Calculated properties

1. montroydite (HgO): rev-vdW-DF2 lowest zone-centre optic mode frequency (negative when imaginary) 36.06 cm⁻¹
2. rhombohedral KFrI₂ (space group R3̄m): DFT-PBEsol lowest zone-centre optic mode frequency (negative when imaginary) 45.86 cm⁻¹, average electronic part of the relative permittivity 2.997, long-wavelength index of refraction (isotropic average) 1.731, birefringence n∥ − n⊥ relative to the optic axis 0.017
3. BaCdH2O2F2 (space group Pm): DFT-r2SCAN lowest zone-centre optic mode frequency (negative when imaginary) 52.61 cm⁻¹, average electronic part of the relative permittivity 2.625, long-wavelength index of refraction (isotropic average) 1.620
4. HgGeSb2 (space group R-3m), on the lattice of InGeSb2: PET-OMat-S (machine-learned potential) lowest zone-centre optic mode frequency (negative when imaginary) 53.59 cm⁻¹
5. cubic InCu₄Mg (space group F4̄3m): SG4 lowest zone-centre optic mode frequency (negative when imaginary) 96.01 cm⁻¹
6. tetragonal ZnCdMn₂O₄ (space group I4̄2m), with the lattice vectors of Mg₂CdZnO₄: DFT-PBEsol lowest zone-centre optic mode frequency (negative when imaginary) 67.66 cm⁻¹
7. Cd3In2GaP3Se3 (space group Cm), -0.8% biaxial strain in the (010) plane: PET-OMat-S (machine-learned potential) lowest zone-centre optic mode frequency (negative when imaginary) 42.73 cm⁻¹
8. tetragonal ordered Sc₀.₅In₀.₅N (space group I4₁/amd), under an applied pressure of 5 GPa: DFT-r2SCAN lowest zone-centre optic mode frequency (negative when imaginary) 149.8 cm⁻¹, orientation-averaged phonon thermal conductivity at room temperature 17.88 W/mK, lattice thermal conductivity perpendicular to the c axis at room temperature 18.41 W/mK, lattice thermal conductivity in the c direction at room temperature 16.82 W/mK, directionally averaged lattice thermal conductivity at room temperature without isotope scattering 17.90 W/mK
9. trigonal Ga₅InP₄As₂ (space group P3m1): GFN1-xTB (tight binding) lowest zone-centre optic mode frequency (negative when imaginary) 29.82 cm⁻¹
10. orthorhombic NiZr₂Si₂ (space group Immm): DFT-HSE06 lowest zone-centre optic mode frequency (negative when imaginary) 147.4 cm⁻¹
11. infinite-layer CuCaO₂, +0.75% axial strain in the [110] direction: DFT-HSE06 lowest zone-centre optic mode frequency (negative when imaginary) 163.1 cm⁻¹
12. tetragonal Pt₂Rb₃KH₄ (space group P4̄m2): r²SCAN+D3(BJ)-ATM lowest zone-centre optic mode frequency (negative when imaginary) 36.21 cm⁻¹, average electronic part of the relative permittivity 3.263, long-wavelength index of refraction (isotropic average) 1.806, birefringence n∥ − n⊥ relative to the optic axis -0.014
13. tetragonal AgRbC₂ (space group P4/mmm): AM05 lowest zone-centre optic mode frequency (negative when imaginary) 41.33 cm⁻¹, average electronic part of the relative permittivity 3.212, long-wavelength index of refraction (isotropic average) 1.792, birefringence n∥ − n⊥ relative to the optic axis 0.490
14. tetragonal RhNb (space group P4/mmm), +1.6% (100) biaxial strain, out-of-plane dimension fixed: DFT (LDA) lowest zone-centre optic mode frequency (negative when imaginary) 149.3 cm⁻¹
15. α-RbN₃: DFT-r2SCAN lowest zone-centre optic mode frequency (negative when imaginary) 67.85 cm⁻¹, average electronic part of the relative permittivity 2.460, long-wavelength index of refraction (isotropic average) 1.568, birefringence n∥ − n⊥ relative to the optic axis -0.196
16. rhombohedral Zn₃Hg₄Se₂Te₅ (space group R3m), +2.4% (112̄0) biaxial strain, out-of-plane dimension fixed: PET-OMAD-S (machine-learned potential) lowest zone-centre optic mode frequency (negative when imaginary) 15.44 cm⁻¹
17. tetragonal AgFeO₄ (space group I4̄), with the lattice vectors of RuAgO₄: MACE-MPA-0 (machine-learned potential) lowest zone-centre optic mode frequency (negative when imaginary) 37.95 cm⁻¹
18. monoclinic In₂SrI₄ (space group C2/m), under an applied pressure of 4 GPa: DFT-PBEsol lowest zone-centre optic mode frequency (negative when imaginary) 33.35 cm⁻¹, average electronic part of the relative permittivity 8.405, long-wavelength index of refraction (isotropic average) 2.899
19. rhombohedral ordered CdSe₀.₈Te₀.₂ (space group R3m): DFT-HSE06 lowest zone-centre optic mode frequency (negative when imaginary) 23.67 cm⁻¹
20. TiAg (space group Pmma), +1.2% biaxial strain in the (010) plane: DFT-HSE06 lowest zone-centre optic mode frequency (negative when imaginary) 83.64 cm⁻¹
21. rhombohedral FeCr₃Mo₂ (space group R3̄m), +3% axial strain in the [112̄0] direction: DFT-HSE06 lowest zone-centre optic mode frequency (negative when imaginary) 108.0 cm⁻¹
22. cubic InZnAgLi (space group F4̄3m): HSE12 lowest zone-centre optic mode frequency (negative when imaginary) 103.8 cm⁻¹
23. Al4N3P (space group P3m1), at 9 GPa: DFT-HSE06 lowest zone-centre optic mode frequency (negative when imaginary) 99.84 cm⁻¹
24. orthorhombic Zn₃CdSeTe₃ (space group Amm2), +1% (010) biaxial strain, out-of-plane dimension fixed: DFT-PBEsol lowest zone-centre optic mode frequency (negative when imaginary) 38.75 cm⁻¹